formula, symmetry, case, method, remark, result
(101)-oriented α-cristobalite SiO2 with 4.9 × 10¹⁴ single ≡Si-OH groups per cm², -, "ordered monolayer of the aminosilane C15H35NSi (O-H* + R-SiMe2(NMe2) → O-SiMe2R* + HNMe2, R = undecyl), 2.45 molecules/nm², 2 per cell", rev-vdW-DF2, not checked against measurements, "reaction energy per molecule (from the uncoated surface and the gas, negative if favourable) -1.52 eV; reaction energy per area (from the uncoated surface and the gas, negative if favourable) -3.7 eV/nm²"
the gas-phase dissociation ZrCl4(CO)⁺ → ZrCl3(CO)⁺ + Cl, -, -, ωB97M-V//ωB97X-D3(BJ), not checked against measurements, dissociation energy at 0 K 1.18 eV
vacant O site in amorphous In–Ga oxide (In:Ga = 1:2), -, "electron chemical potential at the CBM, ½O2 as the reservoir", r2SCAN, a learned potential made the glass; not checked against measurements, standard deviation over samples of the formation energy at the most stable site (charge +2) 0.18 eV; standard deviation over samples of the formation energy at the most stable site (charge 0) 0.15 eV
hydroxylated monoclinic ZrO2(-111) with 4.5 bridging OH nm⁻², -, "reaction [C5H7O2]* + MoO2Cl2 → Cl* + [C5H7O2]MoO2Cl* at a full inhibitor layer of acetylacetone (enol) (bound by Hacac + OH* → C5H7O2* + H2O; 3.0 per nm²), less one molecule per cell,, A = 1.33 nm² per cell", optB88-vdW//r²SCAN+rVV10, not checked against measurements; the reference layer relaxed to a lower form, transition-state energy (relative to the separated reactants) -0.28 eV; activation barrier (from the adsorbed state) 1.09 eV; reaction energy (from the separated reactants to the adsorbed products) -0.61 eV
reduced-density amorphous InGaZnO4 (ρ = 4.75 g cm⁻³), -, metal with a share of the trapped electrons at interstitial H (charge -1; with two electrons trapped on metals), r2SCAN, such values missed their lab check; a learned potential made the glass; most sites may ionize in a larger cell; some sites include a lasting rearrangement of the glass; most sites are probably less stable than at charge +1, size of the quadrupole coupling C_Q of ⁶⁷Zn (mean over 7 sites where that is Zn) 28.2 MHz; size of the quadrupole coupling C_Q of ⁶⁷Zn (lowest of 7 sites where that is Zn) 16.3 MHz; size of the quadrupole coupling C_Q of ⁶⁷Zn (highest of 7 sites where that is Zn) 42.3 MHz; scatter (1σ) of the size of the quadrupole coupling C_Q of ⁶⁷Zn (over 7 sites where that is Zn) 9.9 MHz
gas-phase reaction Hf(NMe2)3(NiPr2) → Hf(NHiPr)(NMe2)3 + propene, -, -, ωB97M-V//PBE0-D3(BJ), not checked against measurements, activation enthalpy at 298 K (one step) 281.1 kJ/mol; Gibbs energy of activation at 298 K and 1 bar (one step) 284 kJ/mol; Gibbs energy of activation at 500 K and 1 bar (one step) 285 kJ/mol; Gibbs energy of activation at 700 K and 1 bar (one step) 287 kJ/mol
short-circuited MoSi2(001)/Hf0.5Zr0.5O2(001)/MoSi2(001) capacitor with a ferroelectric Pca2_1 film and Si-terminated electrodes, -, "8 cation planes thick, ordered alloy, tetragonal MoSi2 strained to fit the film, abrupt single-domain model, polarization counted from cubic fluorite, polarized from bottom to top, with one O vacancy in the outermost layer at the bottom interface, one per 53 Å², neutral cell", PBEsol on r²SCAN+rVV10 geometries, not checked against measurements, "vacancy formation energy (relative to O2 at 0 K, uncorrected) 3.94 eV"
the reactant complex of the gas-phase insertion ScCl3 + SiCl2 → Sc(SiCl3)Cl2, -, singlet, PBE0-D3(BJ)//ωB97X-D3(BJ), not checked against measurements, enthalpy at 298 K relative to the separated reactants -127.5 kJ/mol
N on O's site in amorphous In-Ga oxide (In:Ga = 1:5), -, "at an O site originally bonded to Ga at 1.84 Å, Ga at 1.84 Å, Ga at 1.92 Å, Fermi level at the conduction band minimum, against ½N2 and ½O2", HISS, "a learned potential made the glass; not checked against measurements, and a related check on crystals missed; one site in one model; includes a lasting rearrangement of the glass", formation energy (charge +1) 5.95 eV
"(Al, Ce)-codoped HfO2 in the antipolar Pbca structure (6.25% and 3.12% cation substitution, respectively, with compensating vacancies at 1.56% of O sites)", -, "zero stress, one Hf29Al2CeO63 special quasirandom structure (SQS)", HSE06 on r²SCAN+rVV10 geometries, not checked against measurements, energy relative to the polar Pca21 phase -2.9 meV per formula unit
gas-phase dissociative ionization e⁻ + MoCpBr2 → MoCpBr + Br⁺ + 2 e⁻, -, -, PBE0-D3(BJ)//ωB97X-D3(BJ), not checked against measurements, thermochemical threshold energy at 0 K 15.15 eV
HiPr-amd adsorbed on Al-terminated θ-CuAl2(001), -, "HiPr-amd: N,N'-diisopropylacetamidine", optB88-vdW//rev-vdW-DF2, the same calculation in rev-vdW-DF2 missed its lab check, "adsorption energy (negative if bound) -2.02 eV; formation energy (against CH4(g), NH3(g) and H2(g)) 4.61 eV"
amorphous Al2O3 with 7.2 OH per nm², -, "reaction [C5H7O2]* + Ru(tmm)(CO)3 → [C5H7O2]Ru(tmm)(CO)2* + CO (Ru(tmm)(CO)3 = tricarbonyl(trimethylenemethane)ruthenium) at a full inhibitor layer of acetylacetone (enol) (bound by Hacac + OH* → C5H7O2* + H2O; 3.6 per nm²), less one molecule per cell,, 1.11 nm² cell, gas at 10 Pa", transition-state theory on HSE06-D3(BJ)//r²SCAN+rVV10, not checked against measurements; an unconfirmed saddle; one patch of a glass that a learned potential made; the slab has a lower form; with estimated vibrations, Arrhenius activation energy of the reaction from the adsorbed state (250 °C) 1.86 eV; log10 of the rate constant of the reaction from the adsorbed state in s⁻¹ (250 °C) -6.0; log10 of the reverse rate constant in s⁻¹ (250 °C) 5.2; log10 of the reaction probability per collision (250 °C) -20.1
one Ga atom on a substrate-free 1H-WS2 single layer with an isolated S vacancy in the upper atomic plane of S, -, -, RPBE on r²SCAN+rVV10 geometries, the same calculation in r2SCAN+rVV10 missed its lab check, "binding energy (at its deepest site, against the free atom, positive if bound) 1.59 eV; energy relative to the free atom (at the transition state for passing through) 4.41 eV; energy relative to an adatom on the pristine sheet (at its deepest site) -1.29 eV; energy relative to an adatom on the pristine sheet (at the transition state for passing through) 4.71 eV"
Ir (iridium), Fm-3m, "bound vacancy–nitrogen pair, exposed to N2 gas at 1 bar, equilibrium vacancy population, compound formation suppressed", r²SCAN+rVV10 on rescaled r²SCAN geometries, not checked against measurements, log10 of the solubility in N atoms per host atom (100 °C) -54.6; log10 of the solubility in N atoms per host atom (400 °C) -31.8; log10 of the solubility in N atoms per host atom (800 °C) -21.2
Zr-substituted polar orthorhombic HfO2 (25% of cation sites) with plane-by-plane dopant filling of adjacent cation planes normal to the Pca2_1 c axis, -, "mechanically free, Hf24Zr8O64 cell, homogeneous polarization reversal along the pathway through the tetragonal polymorph", PBEsol, not checked against measurements, "switching barrier 69.1 meV per formula unit; energy of the reversed state relative to the start, with the dopants left in place 0.0 meV per formula unit; spontaneous polarization (half the charge switched along c) 54.4 μC/cm²"